formula	case	functional	remark	result
SnO2 (P42/mnm) with Br on 2.08% of the O sites (1.1×10²¹ cm⁻³)	periodic array of neutral dopants, at the undoped r2SCAN lattice, site symmetry m	r²SCAN	not checked against measurements; another form is close in energy, and other methods may prefer it	spin-orbit correction to the Fermi energy measured from the conduction band minimum of the undoped host with rigid bands at the same electron density -0.001 eV
InAs (F-43m) with a substitutional silicon concentration of 1.1×10²¹ cm⁻³ (6.25% of the indium sublattice)	periodic array of neutral dopants, at the undoped r2SCAN+rVV10 lattice	r²SCAN	not checked against measurements	spin-orbit correction to the Fermi energy measured from the conduction band minimum of the undoped host with rigid bands at the same electron density -0.004 eV
InAs (F-43m) with a substitutional silicon concentration of 1.1×10²¹ cm⁻³ (6.25% of the arsenic sublattice)	periodic array of neutral dopants, at the undoped r2SCAN+rVV10 lattice	r²SCAN	not checked against measurements	SOC-induced change in E_VBM − EF (undoped host, rigid-band approximation, same hole concentration) 0.102 eV
heavily Si-doped GaN (P6₃mc) at a doping level of 6.1×10²⁰ cm⁻³ (1.39% of Ga replaced)	periodic array of neutral dopants, at the undoped r2SCAN lattice	r²SCAN	not checked against measurements	spin-orbit correction to the Fermi energy measured from the conduction band minimum of the undoped host with rigid bands at the same electron density 0.000 eV
phosphorus-doped 2H-WS2 (P63/mmc) at a doping level of 3.7×10²⁰ atoms/cm³ (1% S-site substitution)	bulk layered crystal, periodic array of neutral dopants, at the undoped r2SCAN+rVV10 lattice	r2SCAN on r2SCAN+rVV10 geometries	not checked against measurements	SOC-induced change in E_VBM − EF (undoped host, rigid-band approximation, same hole concentration) -0.001 eV
heavily bismuth-doped 3C-SiC (F-43m) with 0.926% carbon-site substitution (4.5×10²⁰ cm⁻³)	periodic array of neutral dopants, at the undoped r2SCAN lattice	r²SCAN	not checked against measurements	spin-orbit correction to the Fermi energy measured from the conduction band minimum of the undoped host with rigid bands at the same electron density -0.001 eV
4H-SiC (P63mc) with B on 6.25% of the Si sites (3.0×10²¹ cm⁻³)	periodic array of neutral dopants, site beside 4 C (hexagonal), at the undoped r2SCAN lattice, site symmetry 3m	r²SCAN	not checked against measurements; another form is close in energy, and other methods may prefer it	SOC-induced change in E_VBM − EF (undoped host, rigid-band approximation, same hole concentration) 0.004 eV
P-doped Si3Ge (P-4m2) with 4.17% of the Si sites substituted (1.5×10²¹ cm⁻³)	ordered alloy, periodic array of neutral dopants, site beside 4 Si, at the undoped r2SCAN lattice, site symmetry -42m	r²SCAN	not checked against measurements; another form is close in energy, and other methods may prefer it	spin-orbit correction to the Fermi energy measured from the conduction band minimum of the undoped host with rigid bands at the same electron density 0.000 eV
InAs (F-43m) with a substitutional tin concentration of 1.1×10²¹ cm⁻³ (6.25% of the indium sublattice)	periodic array of neutral dopants, at the undoped r2SCAN+rVV10 lattice	r²SCAN	not checked against measurements	spin-orbit correction to the Fermi energy measured from the conduction band minimum of the undoped host with rigid bands at the same electron density -0.004 eV
In2O3 (Ia-3) with Nb on 6.25% of the In sites (1.9×10²¹ cm⁻³)	periodic array of neutral dopants, site beside 6 O, at the undoped r2SCAN lattice, site symmetry 2	r²SCAN	not checked against measurements; another form is close in energy, and other methods may prefer it	spin-orbit correction to the Fermi energy measured from the conduction band minimum of the undoped host with rigid bands at the same electron density -0.002 eV
GaAs (F-43m) with S on 3.12% of the As sites (6.9×10²⁰ cm⁻³)	periodic array of neutral dopants, at the undoped r2SCAN lattice	r²SCAN	not checked against measurements	spin-orbit correction to the Fermi energy measured from the conduction band minimum of the undoped host with rigid bands at the same electron density -0.001 eV
F-43m 3C-SiC with Bi impurities filling 3.7% of the C sites (N_Bi = 1.8×10²¹ cm⁻³)	periodic array of neutral dopants, at the undoped r2SCAN lattice	r²SCAN	not checked against measurements	spin-orbit correction to the Fermi energy measured from the conduction band minimum of the undoped host with rigid bands at the same electron density 0.000 eV
GaAs (F-43m) with Mg on 3.7% of the Ga sites (8.1×10²⁰ cm⁻³)	periodic array of neutral dopants, at the undoped r2SCAN lattice	r²SCAN	not checked against measurements	SOC-induced change in E_VBM − EF (undoped host, rigid-band approximation, same hole concentration) 0.097 eV
InAs (F-43m) with a substitutional cadmium concentration of 1.1×10²¹ cm⁻³ (6.25% of the indium sublattice)	periodic array of neutral dopants, at the undoped r2SCAN+rVV10 lattice	r²SCAN	not checked against measurements	SOC-induced change in E_VBM − EF (undoped host, rigid-band approximation, same hole concentration) 0.102 eV
β-Ga2O3 (space group C2/m) doped with 9.5×10²⁰ cm⁻³ Ti substituting for 2.5% of the Ga	periodic array of neutral dopants, site beside 6 O, at the undoped r2SCAN lattice	r²SCAN	not checked against measurements; dopant states pin the Fermi level, so the carrier count is an estimate	spin-orbit correction to the Fermi energy measured from the conduction band minimum of the undoped host with rigid bands at the same electron density 0.000 eV
GaN (P63mc) with Sn on 2.78% of the Ga sites (1.2×10²¹ cm⁻³)	periodic array of neutral dopants, at the undoped r2SCAN lattice	r²SCAN	not checked against measurements	spin-orbit correction to the Fermi energy measured from the conduction band minimum of the undoped host with rigid bands at the same electron density 0.000 eV